First-principles data

- non-crystalline SiO2 with 4.1 surface OH groups per square nanometer, reaction BuCCH → C6H9* + H* (by C-H scission, opening one of the surface's Si-O bonds; BuCCH = 1-hexyne), supercell area 1.45 nm², p_gas = 10 Pa: transition-state theory on rev-vdW-DF2//r2SCAN+rVV10 (remark: this method missed its lab check on sticking probabilities; a higher saddle may lie on the way; one patch of a glass that a learned potential made; the slab has a lower form; with estimated vibrations) log10 of the rate constant of the reaction from the adsorbed state in s⁻¹ (250 °C) -7.4